r²SCAN run on amorphous InGaZnO4 of low density (5.24 g/cm³), Ga atom (bonded to 4 O; 3.77 Å from the defect) at an O vacancy holding one H (charge -1; as H on metal; the missing O was bonded to 2 Ga and 1 Zn; nearest metals Ga at 1.4 Å, Ga at 1.4 Å, Zn at 1.9 Å, Ga at 3.8 Å and In at 3.8 Å) (remark: such values missed their lab check; a learned potential made the glass; metals trap two of the electrons, and in HSE06 such forms are almost never as stable as charge +1) finished: quadrupole interaction constant C_Q of the ⁷¹Ga nucleus = -15.3 MHz, quadrupole asymmetry parameter η = 0.40